Calculated properties

Within DFT (r2SCAN), Cu2HgSiS4 (I-42m) is found to have a hole effective mass (harmonic mean over directions) of 0.462 m_e, a Voigt–Reuss–Hill shear modulus of 30.47 GPa, a Young's modulus E in the Hill approximation of 81.19 GPa, an elastic stiffness coefficient c11 of 109.3 GPa and an elastic stiffness coefficient c12 of 70.99 GPa.
The (11-20) surface of AlSiCN (P3m1) (10.8 Å film) was studied in DFT (r2SCAN), where its surface energy σ equals 2.66 J/m^2.
Within hybrid DFT (HSE06), a W substitutional on Mo in beta-MoB2 (site fraction 1/8) is found to have a substitution energy of 0.31 eV.
Sc2Mn2CoAl (C2/m) was studied in PET-OMat-S (machine-learned potential), where its Voigt–Reuss–Hill shear modulus equals 58.21 GPa, its Young's modulus E in the Hill approximation equals 145.6 GPa, its maximum phonon frequency at Γ (simulation cell) equals 396.6 cm-1, its alloy formation enthalpy from the R-3m parent compounds Sc2Mn3Al and Sc2Co3Al equals 7.059 meV atom⁻¹, its Poisson's ratio from the Hill-averaged bulk and shear moduli equals 0.250 and its longitudinal sound velocity vl (polycrystalline) equals 5.716 km s⁻¹.